DFT results

| formula | symmetry | functional | net magnetic moment [μB per atom] |
|---|---|---|---|
| FeRh12Pt3 | P4/mmm, No. 123 | r²SCAN | 0.20 |